First-principles data

According to revPBE, In2SSe2 (space group P-6m2) has a calculated band gap E_g of 0.00 eV. At the PW91 level, Al4NiCu3 (space group R3) shows a D(E) averaged from about 0.2 eV below to about 0.2 eV above E_F of 0.255 states/eV per atom. According to DFT (PBEsol), ordered InGa0.5Al0.5O3 (space group P-6m2) has an elastic constant C33 of 298.2 GPa, an elastic constant C44 of 101.9 GPa, a polycrystalline Poisson's ratio ν (Hill average) of 0.310, a longitudinal wave speed c_L in a polycrystal of 6.971 km/s, a transverse wave speed c_T in a polycrystalline solid of 3.656 km/s and a θ_D from the mean sound velocity of 543.2 K. At the LDA+U level, VNF (space group Cmmm) (remark: not the ground state) shows a D(E) averaged from about 0.2 eV below to about 0.2 eV above E_F of 0.134 states/eV per atom, an electron spin polarization in an energy window around E_F of 99.93 % and a largest single-site spin moment (m_max) of 1.520 μ_B. At the rVV10 level, NiGe2 (nickel digermanide) (space group Cmce) ((001) in-plane biaxial strain of +2%, no out-of-plane cell relaxation) shows a D(E) averaged from about 0.4 eV below to about 0.4 eV above E_F of 0.391 states/eV per atom. According to PBE+U, NiCoCuO4 (space group Pnma) has a largest single-site spin moment (m_max) of 2.790 μ_B. According to MACE-MPA-0 (machine-learned potential), CoMnBe2 (space group Fm-3m) has a lowest optical-branch frequency at the BZ center (negative for an imaginary mode) of 207.3 cm⁻¹. At the PET-MAD-S 1.6 (machine-learned potential) level, Pb2SnSr (space group P4/mmm) shows an average volume per atom of 30.7 Å³ per atom.